Calculated properties

crystal; system; method; remark; ⁸⁹Y isotropic hyperfine coupling constant [MHz]; ⁸⁹Y uniaxial hyperfine constant (A∥ − a_iso)/2 [MHz]
cubic yttrium oxide; zinc incorporated on the yttrium sublattice, charge +1, spin 1, on the Y site with 6 O at a mean 2.28 Å, about C2 symmetry, nucleus: Y with 6 O at 2.21 to 2.34 Å, 2.34 Å from the atom with the most spin, mean of 2 alike; DD-PBE0 on HSE06 geometries; "a lower, rearranged state exists; the isotropic part lacks core polarization"; 2.99; -0.06